First-principles data

Task: estimate the GGA-PBE result for Co2PdNi2 (R-3m) (at 5 GPa).
Answer: average DOS within approximately ±0.2 eV of the Fermi level 1.195 states/eV per atom, spin polarization ratio near the Fermi energy -72.51 % and highest spin moment of any atom 1.747 Bohr magnetons

Q: What does GGA-PBEsol give for Ta2WMo2 (Fmmm, no. 69) (+0.8% uniaxial strain along [001])?
A: The average DOS within approximately ±0.2 eV of the Fermi level is 0.551 states/eV per atom, the E_strain is 0.832 meV per atom and the uniaxial stress (tension positive) is 2.022 GPa.

Q: What does GGA-PBEsol give for Mo2CoNi (Pmmm, no. 47)?
A: The average DOS within approximately ±0.2 eV of the Fermi level is 0.836 states/eV per atom and the average Fermi velocity is 3.287 10⁵ m/s.

Task: estimate the PBE+rVV10L result for Cr3GaB4 (Pmmm, no. 47).
Answer: average DOS within approximately ±0.2 eV of the Fermi level 0.568 states/eV per atom

Q: What does GGA-PBEsol give for Zr2CN (R-3m, no. 166)?
A: The average DOS within approximately ±0.2 eV of the Fermi level is 0.249 states/eV per atom and the average Fermi velocity is 8.228 10⁵ m/s.

Q: What does RPBE give for zincblende TaC?
A: The average DOS within approximately ±0.2 eV of the Fermi level is 0.366 states/eV per atom and the average Fermi velocity is 6.822 10⁵ m/s.

Q: What does GGA-PBEsol give for HfRhGe (P-62m) (+1.5% biaxial strain in the (0001) plane)?
A: The average DOS within approximately ±0.2 eV of the Fermi level is 0.747 states/eV per atom, the E_strain is 4.621 meV per atom and the average in-plane stress (σxx + σyy)/2 (tensile > 0) is 3.197 GPa.

Q: What does GGA-PBEsol give for ScNbMo2Fe2 (Imm2, no. 44) (+1% uniaxial strain along [010], other dimensions held)?
A: The average DOS within approximately ±0.2 eV of the Fermi level is 1.054 states/eV per atom, the E_strain is 1.334 meV per atom and the uniaxial stress (tension positive) is 3.242 GPa.

Q: What does GGA-PBE give for NaAgHgO2 (I4mm) (at 5 GPa)?
A: The average DOS within approximately ±0.2 eV of the Fermi level is 0.118 states/eV per atom.

Q: What does vdW-DF-cx give for GeSi4C (P3m1, no. 156) (-2% biaxial strain in the (0001) plane)?
A: The average DOS within approximately ±0.2 eV of the Fermi level is 0.173 states/eV per atom.

Task: estimate the GGA-PBEsol result for Co3Ge2 (P-6m2, no. 187) (-0.75% uniaxial strain along [0001]).
Answer: average DOS within approximately ±0.2 eV of the Fermi level 0.927 states/eV per atom, spin polarization ratio near the Fermi energy -30.23 %, highest spin moment of any atom 0.809 Bohr magnetons, E_strain 0.740 meV per atom and uniaxial stress (tension positive) -2.532 GPa

Task: estimate the rVV10 result for NbV (Pm-3m, no. 221) (on the lattice of NbW).
Answer: average DOS within approximately ±0.2 eV of the Fermi level 2.027 states/eV per atom, average Fermi velocity 3.733 10⁵ m/s and highest spin moment of any atom 0.000 Bohr magnetons

Task: estimate the GGA-PBEsol result for Ba2NbTiO6 (P4/mmm, no. 123) (+2% biaxial strain in the (110) plane).
Answer: average DOS within approximately ±0.2 eV of the Fermi level 0.209 states/eV per atom, E_strain 10.65 meV per atom and average in-plane stress (σxx + σyy)/2 (tensile > 0) 6.487 GPa

Task: estimate the GGA-PBEsol result for FePdPt2 (P4/mmm, no. 123) (remark: not the ground state).
Answer: average DOS within approximately ±0.2 eV of the Fermi level 1.139 states/eV per atom, average Fermi velocity 2.821 10⁵ m/s, spin polarization ratio near the Fermi energy -42.22 % and highest spin moment of any atom 3.193 Bohr magnetons

Q: What does GGA-PBEsol give for GeSi7 (R3, no. 146) (+3.38% shear strain between [1-100] and [0001])?
A: The average DOS within approximately ±0.2 eV of the Fermi level is 0.131 states/eV per atom, the E_strain is 3.996 meV per atom and the shear stress τ is 2.029 GPa.

Q: What does revPBE give for FeCr2S2Se2 (C2/m, no. 12) (+1.6% biaxial strain in the (001) plane)?
A: The average DOS within approximately ±0.2 eV of the Fermi level is 0.525 states/eV per atom, the spin polarization ratio near the Fermi energy is 87.42 % and the highest spin moment of any atom is 3.139 Bohr magnetons.

Task: estimate the LDA result for Pb2Ti2Te5 (P-3m1, no. 164).
Answer: average DOS within approximately ±0.2 eV of the Fermi level 0.675 states/eV per atom

Task: estimate the GGA-PBE result for NiPbC (F-43m, no. 216).
Answer: average DOS within approximately ±0.2 eV of the Fermi level 0.594 states/eV per atom and average Fermi velocity 5.239 10⁵ m/s

Task: estimate the r²SCAN result for TaPbS2 (P63/mmc, no. 194).
Answer: average DOS within approximately ±0.2 eV of the Fermi level 0.309 states/eV per atom

Q: What does GGA-PBEsol give for Ta2NbN3 (Cm) (-1% biaxial strain in the (001) plane)?
A: The average DOS within approximately ±0.2 eV of the Fermi level is 0.056 states/eV per atom, the E_strain is 5.290 meV per atom and the average in-plane stress (σxx + σyy)/2 (tensile > 0) is -7.868 GPa.

Task: estimate the GGA-PBEsol result for Ti2NbVN4 (R3m, no. 160) (+3% biaxial strain in the (10-10) plane, other dimensions held).
Answer: average DOS within approximately ±0.2 eV of the Fermi level 0.544 states/eV per atom, E_strain 36.25 meV per atom and average in-plane stress (σxx + σyy)/2 (tensile > 0) 19.38 GPa

Q: What does TPSS give for Ti3V2N5 (R-3m, no. 166) (at 20 GPa) (remark: doubtful)?
A: The average DOS within approximately ±0.2 eV of the Fermi level is 0.458 states/eV per atom.

Task: estimate the TPSS result for WMo (Cmmm) (+1.6% uniaxial strain along [001]).
Answer: average DOS within approximately ±0.2 eV of the Fermi level 0.542 states/eV per atom and average Fermi velocity 7.667 10⁵ m/s

Task: estimate the revPBE result for Ni2GeSi (Pmc21, no. 26).
Answer: average DOS within approximately ±0.2 eV of the Fermi level 0.282 states/eV per atom